Calculated properties

Zr6Ti4MgAg (space group I4/mmm) by DFT-r2SCAN => density of states within about 0.4 eV of the Fermi level 1.086 states/eV per atom
ScPbSnI7 (space group #8) by rev-vdW-DF2 => volume 39.7 Å³ per atom
HgCdMg2Se4 (space group #121) by PET-OMat-S (machine-learned potential) => energy of formation -0.82 eV per atom
Zn2HgCdSe4 (space group #82) by DFT-HSE06 => volume 26.0 Å³ per atom
Sn2NiSrSi (space group #107) by MS1 => density of states within about 0.2 eV of the Fermi level 0.303 states/eV per atom
Pb2SiC3 (space group #156) by DFT-HSE06 => energy of formation 1.23 eV per atom
chalcopyrite AlGaP2 by DFT-PBEsol => volume 20.3 Å³ per atom
La2InSi (space group P4/mmm) by DFT-r2SCAN => energy of formation -0.62 eV per atom
SrClBr (space group P4/nmm) by DFT-PBEsol => volume 30.1 Å³ per atom
LiBa2CuO4 (space group P4/mmm) by DFT-PBEsol (remark: doubtful: two programs disagree under PBEsol) => static permittivity 51.4
AlCuSc2 (space group #38) by r2SCAN+SOC => volume 19.0 Å³ per atom
KAgO2 (space group C2/c) by DFT-r2SCAN => lattice constant a 6.751 Å, lattice constant b 8.515 Å, lattice constant c 5.793 Å, density 3.780 g/cm³, mean distance to the nearest neighbour 2.176 Å, β of the conventional cell 109.2 °
strontium disulfide (space group #71) by RPA@r2SCAN => energy of formation -1.69 eV per atom
L12 NbRu3 (space group Pm-3m) by DFT-HSE06 => volume 14.2 Å³ per atom
Ti4Cd3 (space group P6/mmm), on the lattice of Ti4In3 by DFT-r2SCAN => density of states within about 0.2 eV of the Fermi level 0.875 states/eV per atom, spin polarisation near the Fermi level -7.26 %, largest spin moment on one atom 0.900 μB
InAgSe2O8 (space group #12) by SevenNet-0 (machine-learned potential) => lowest optical phonon at the zone centre (negative if imaginary) 22.77 cm⁻¹
AlCo2FeC (space group #123) by WC => net moment 0.21 μB per atom
InSbTe4 (space group C2/m) by DFT-r2SCAN => density of states within about 0.2 eV of the Fermi level 0.534 states/eV per atom
PdPtFe2 (space group #65) by PBEsol+DMFT => computed band gap 0.00 eV
MgCa2NAs (space group #123) by DFT-HSE06 => energy of formation -1.05 eV per atom
KIBr2 (space group #194) by DFT-PBEsol => mean electron mass 0.69 electron masses
C15b Cu5Zr by DFT-r2SCAN => density of states within about 0.2 eV of the Fermi level 0.537 states/eV per atom, Drude plasma energy (mean over directions) 4.195 eV, resistivity times mean free path, ρλ (mean over directions) 11.15 10⁻¹⁶ Ω m²
YLaSe4 (space group #12) by HISS (remark: doubtful) => hole mass (harmonic mean over directions) 0.964 m_e
iridium diboride (space group #59) by DFT-r2SCAN => energy of formation -0.12 eV per atom
AlIn3P3As (space group #38), -1.2% isotropic strain within the (010) plane by r2SCAN+D3(BJ)-ATM => lowest optical phonon at the zone centre (negative if imaginary) 51.47 cm⁻¹, mean electronic relative permittivity 9.159, long-wavelength refractive index (mean over directions) 3.026
Be2HgZn3Te6 (space group P3m1) by DFT-r2SCAN => hole mass (harmonic mean over directions) 0.318 m_e
CdMgS2 (space group #160), uniaxially strained by +1% along [0001] by DFT-r2SCAN => volume 24.1 Å³ per atom
Al4PtRh3 (space group #47), at 1.5 GPa by DFT-r2SCAN (remark: without LO-TO splitting) => top optical phonon 341 cm⁻¹
FeCs2F5 (space group #123) by DFT-PBEsol => net moment 0.00 μB per atom
SrAg2Se2 (space group P-3m1) by revTPSS => hole mass (harmonic mean over directions) 0.234 m_e
In3Ga2As4Sb (space group R3m), at 3 GPa by DFT-r2SCAN => lowest optical phonon at the zone centre (negative if imaginary) 26.25 cm⁻¹
HfTa3C4 (space group #47), lattice fixed to that of Ta3TiC4 by r2SCAN+SOC => computed band gap 0.00 eV